According to r2SCAN, Ag2BiO3 (Pnn2) has a Δa/a$_{0}$ in percent at a ΔV/V$_{0}$ of 1% of 0.35, a Δb/b (%) per 1% ΔV/V of 0.05 and a percentage lattice strain Δc/c at 1% volume dilatation of 0.61.

According to r2SCAN, BaLaCuS3 (Pnma) has a Δa/a$_{0}$ in percent at a ΔV/V$_{0}$ of 1% of 0.32, a Δb/b (%) per 1% ΔV/V of 0.31 and a percentage lattice strain Δc/c at 1% volume dilatation of 0.37.

According to r2SCAN, Zr$_{4}$NbC$_{5}$ (I4/mmm) has a Δa/a$_{0}$ in percent at a ΔV/V$_{0}$ of 1% of 0.33 and a percentage lattice strain Δc/c at 1% volume dilatation of 0.33.

At the r2SCAN level, BaZn5 (Cmcm) shows a Δa/a$_{0}$ in percent at a ΔV/V$_{0}$ of 1% of 0.35, a Δb/b (%) per 1% ΔV/V of 0.30 and a percentage lattice strain Δc/c at 1% volume dilatation of 0.35.